With DFT (PBEsol), we obtain for a single Cu adatom on the Al(111) surface whose outermost layer is one-quarter Co (remark: the adatom is partly embedded, or the surface buckles under it; the clean slab's structure differs between functionals; the added element's arrangement is assumed) an adatom–Al bond length (shortest) at the most stable site of 2.47 Å, an adsorption height at the most stable site, measured from the clean surface's topmost atom of -0.04 Å, a net atomic charge from Bader analysis at the most stable site of -1.26 e and an abs(μ_spin) on the adatom (Hirshfeld, lowest site) of 0.00 Bohr magnetons.